Simulation summary

Crystal & Space group & Case & Functional & Remark & Result \\
\hline
Ge & Fd-3m & copper interstitial at the 90° Shockley partial, Burgers vector 1/6⟨112⟩, line along ⟨110⟩, glide plane (111), core structure: glide set, with the double-period reconstruction, one defect per 16.1 Å of line & DFT-r2SCAN & this method missed its lab check in Si & binding energy to the dislocation (positive = attractive) at a Fermi level 0.02 eV above the VBM 0.46 eV; binding energy to the dislocation (positive = attractive) at a Fermi level 0.24 eV above the VBM 0.63 eV \\
reaction Sc(CH3CH(CH2)CH3)Br2* → Sc(CH3C(CH2)CH3)Br2* + H* on Al/Sc-terminated Al3Sc(111) & - & - & rev-vdW-DF2 & the barrier may be too low, as DFT didn't follow the whole path & transition-state C–H bond length for the bond being broken 1.68 Å; magnitude of the imaginary frequency at the transition state in the rigid-slab approximation 637 1/cm; q_Bader(ads) at the TS -0.60 e; ΔE_ZPE‡ for the forward reaction -0.15 eV \\
antiphase boundary on (0 1 1) with displacement vector 1/2[1 0 0] in fluorite AuAl2 & - & - & PBEsol + SOC + Landauer transport & the same calculation in r2SCAN missed its lab check on pure metals' clean boundaries & resistance-area product 0.694 fΩ m²; mean probability of electron backscattering at the interface 31.5 %; Landauer G/A 0.4544 ×10¹⁵ S/m² \\
gaseous IrOBr⁻ & - & doublet, anion of: bromooxoiridium & ωB97X-D3(BJ) & a ground state's spin is unsure & zero-point energy correction 0.081 eV \\
HF-adsorbed AlN(10-10) (surface density 4.3 HF nm⁻², no preadsorbed species) & - & 0.93 nm² surface cell & RPBE//r2SCAN+rVV10 & - & vacuum level shift relative to the unmodified surface, referenced to the electrostatic potential deep in the slab 1.55 eV \\
reaction Hf(N(CH3)2)(NH2)* + H* → Hf(NH2)* + HN(CH3)2* on Hf/N-terminated HfN(100) & - & - & harmonic transition-state theory on rev-vdW-DF2 & this method missed its lab check on barriers; the program warned about an electronic state; the saddle is only one stage's, and another may be higher; DFT didn't follow the whole path & log10 k_fwd (s⁻¹ per site, unit coverages) at 200 °C -15.6; log10 k_fwd (s⁻¹ per site, unit coverages) at 300 °C -10.5; log10 k_fwd (s⁻¹ per site, unit coverages) at 400 °C -7.0; log10 kb (s⁻¹ per site, unit coverages) at 300 °C 5.9 \\
HCl* → Cl* + H* on Cl-precovered Mo(110) (8.0 Cl atoms/nm²) & - & surface cell area 1.12 nm² & optB88-vdW//rev-vdW-DF2 & the same calculation in rev-vdW-DF2 missed its lab check on clean surfaces' barriers; the layer rearranges into a higher form than its reference, and a lower one may exist; any barrier to entering the layer is left out; the saddle is mainly another motion than the bond's breaking & transition-state level on the energy profile, with the gas-phase reactant as zero 0.16 eV \\
reaction cyclo[C(CH2CH3)CH2CH2CHCH]* → EtCpH* + H* on Rh(111) & - & EtCpH: 1-ethylcyclopentadiene & RPBE//rev-vdW-DF2 & - & energy barrier for the surface reaction from the adsorbed initial state 0.43 eV \\
amorphous InGaZnO_x (In/Ga/Zn molar ratio 2/1/1) & - & O atom (bonded to 1 In and 2 Ga at 1.86 to 2.13 Å), quenched sample no. 5, free of defects & HSE06 on r2SCAN geometries & such values missed their lab check; a learned potential made the glass & C_Q (e²qQ/h) of ¹⁷O 5.07 MHz \\
In-terminated InP(001)/HfO2 heterostructure & - & O atom (bonded to 1 Hf at 1.98 Å and 2 In at 2.10 to 2.21 Å; 0.4 Å into the InP from the interface) in a stack & HSE06 ΔSCF & atoms' shifts narrowly missed their lab check; one small model of the interface; includes this model's interface dipole & O 1s XPS peak shift towards higher binding energy from the average position inside the amorphous HfO2 -0.46 eV \\
OH-terminated amorphous Ta2O5 (4.7 OH nm⁻²) & - & tricarbonyl(trimethylenemethane)ruthenium adsorbed on a full inhibitor layer of trimethoxy(propyl)silane (bound by Si(nPr)(OMe)3 + H* → SiC5H13O2* + CH4O; 1.6 per nm²), 1.27 nm² supercell & transition-state theory on rev-vdW-DF2//r2SCAN+rVV10 & not checked against measurements; one patch of a glass that a learned potential made; the slab has a lower form; with estimated vibrations & Arrhenius activation energy for molecular desorption (250 °C) 0.50 eV; base-10 logarithm of the rate constant for desorption of the intact molecule in s⁻¹ at 150 °C 11.6; base-10 logarithm of the rate constant for desorption of the intact molecule in s⁻¹ at 250 °C 12.7 \\
Heusler Cu2HfAl & Fm-3m & single-crystalline, (110) top surface, I ∥ [1-10], specularity parameter p = 0 at all surfaces & r2SCAN + a Boltzmann size-effect model & not checked against measurements; its bulk resistivity comes from a calculation that missed its lab check & ρ(295 K) of a square wire, w = h = 5 nm 39.0 uOhm cm; ρ(295 K) of a square wire, w = h = 10 nm 25.1 uOhm cm; ρ(295 K) of a square wire, w = h = 20 nm 18.5 uOhm cm \\
polar o-ZrO2 co-doped on the cation sublattice with Mg (3.12%) and Mo (3.12%) & - & fully relaxed, single Zr30MgMoO64 SQS & r2SCAN+rVV10 & not checked against measurements & one third of the trace of the optical dielectric tensor 5.14 \\
a 2-atom Ni cluster on monolayer MoS2 & - & lowest form found, unreacted with the surface & rev-vdW-DF2 & the same calculation in r2SCAN+rVV10 missed its lab check; the program warned about an electronic state & average binding energy per atom of the supported cluster, free-atom reference (positive = bound) 3.46 eV \\
isolated He⁰–Cs⁰ atom pair & - & lowest-lying state found, measured from the free-atom dissociation limit & scalar-relativistic MP2 & not checked against measurements & interatomic potential at 0.125 Å 5094.0 eV; interatomic potential at 0.15 Å 3738.1 eV; interatomic potential at 0.2 Å 2233.3 eV; interatomic potential at 0.25 Å 1430.5 eV; interatomic potential at 0.3 Å 957.3 eV; interatomic potential at 0.35 Å 669.1 eV \\
rutile GeO2 & P42/mnm & W on Ge's site, charge +2, atom: O with 1 W at 1.90 Å and 2 Ge at 1.95 to 1.98 Å, 1.9 Å from the defect & HSE06 ΔSCF on r2SCAN geometries & such values missed their lab check & O 1s BE shift vs. pristine crystal 1.10 eV \\